{"compound": "Fe4Lu3Si8Tb", "space_group": "#6", "method": "r2SCAN", "modulus of rigidity (G) [GPa]": 76, "Young's modulus [GPa]": 192}
{"compound": "In2S3", "space_group": "Pbcn", "method": "PBEsol", "modulus of rigidity (G) [GPa]": 26, "Young's modulus [GPa]": 72}
{"compound": "O6PdSe2", "space_group": "#147", "method": "r2SCAN+rVV10", "modulus of rigidity (G) [GPa]": 31, "Young's modulus [GPa]": 78}
{"compound": "Li4Ag5CuCd4In10S24", "space_group": "P-4", "method": "r2SCAN+rVV10", "modulus of rigidity (G) [GPa]": 16, "Young's modulus [GPa]": 43}